Crystal & Symmetry & System & Method & Remark & Result \\
\hline
YSc2InN4 & I4/mmm & +6.75% shear strain between [110] and [001] & DFT (r2SCAN) & - & strain-induced change in total energy 24.39 meV atom⁻¹; tangential stress 9.129 GPa \\
As2MgSn & R3m & -0.75% uniaxial strain along [11-20] & DFT (PBE) & - & strain-induced change in total energy 0.269 meV atom⁻¹; uniaxial stress σ (positive in tension) -0.405 GPa \\
Mg5O6Zn & C2/m & +1.2% biaxial strain in the (001) plane & rigid-ion Morse (force field) & - & strain-induced change in total energy 2.706 meV atom⁻¹; half-trace of the in-plane stress tensor (compression negative) 3.713 GPa \\
In2GaAlP4 & I-4 & +1% biaxial strain in the (100) plane & GFN1-xTB (tight binding) & - & strain-induced change in total energy 1.333 meV atom⁻¹; half-trace of the in-plane stress tensor (compression negative) 0.904 GPa \\
4H-germanium & - & -2% biaxial strain in the (0001) plane & DFT (PBE) & - & strain-induced change in total energy 9.285 meV atom⁻¹; half-trace of the in-plane stress tensor (compression negative) -3.188 GPa \\
Co9Cu5 & P3m1 & -2.4% biaxial strain in the (0001) plane & MEAM (force field) & - & strain-induced change in total energy 14.67 meV atom⁻¹; half-trace of the in-plane stress tensor (compression negative) -9.060 GPa \\
BaSrHfTiO6 & Pmmm & -3% uniaxial strain along [001] & MACE-MPA-0+D3(BJ) (machine-learned potential) & - & strain-induced change in total energy 10.50 meV atom⁻¹; uniaxial stress σ (positive in tension) -8.528 GPa \\
Ruddlesden-Popper Ba2S4Zr & - & +1% biaxial strain in the (001) plane, other dimensions held & PET-OMAD-S (machine-learned potential) & - & strain-induced change in total energy 2.409 meV atom⁻¹; half-trace of the in-plane stress tensor (compression negative) 1.383 GPa \\
In4N3Cl3 & Cm & +1% biaxial strain in the (001) plane, other dimensions held & DFT (PBEsol) & - & strain-induced change in total energy 1.243 meV atom⁻¹; half-trace of the in-plane stress tensor (compression negative) 1.120 GPa \\
AlAsGa3Sb3 & R3m & +1.5% biaxial strain in the (0001) plane & DFT (PBEsol) & - & strain-induced change in total energy 4.468 meV atom⁻¹; half-trace of the in-plane stress tensor (compression negative) 1.781 GPa \\
zirconium(IV) selenide & - & two-dimensional (2D) nanosheet, +6% uniaxial strain in its plane, at right angles to a shortest lattice vector, other dimensions held & DFT (PBEsol) & - & strain-induced change in total energy 28.23 meV atom⁻¹; 2D uniaxial stress σ (positive in tension) 3.562 N/m \\
Hf2ZrTiSe8 & P-3m1 & +1.2% biaxial strain in the (0001) plane & rev-vdW-DF2 & - & strain-induced change in total energy 2.503 meV atom⁻¹; half-trace of the in-plane stress tensor (compression negative) 1.466 GPa \\
GeO6Si2 & C2 & +1.5% shear strain between [010] and [100] & AM05 & doubtful: it includes the strain energy of another functional's geometry & strain-induced change in total energy 0.246 meV atom⁻¹ \\
Pb5STe4 & I4/mmm & +1.12% shear strain between [001] and [100] & DFT (PBE) & - & strain-induced change in total energy 0.176 meV atom⁻¹; tangential stress 0.151 GPa \\
O8SiTi3 & C2/m & +2% biaxial strain in the (001) plane, other dimensions held & GFN1-xTB (tight binding) & - & strain-induced change in total energy 9.151 meV atom⁻¹; half-trace of the in-plane stress tensor (compression negative) 7.894 GPa \\
INaO4 & I41/a & +2.4% uniaxial strain along [110] & DFT (r2SCAN) & - & strain-induced change in total energy 1.023 meV atom⁻¹; uniaxial stress σ (positive in tension) 0.961 GPa \\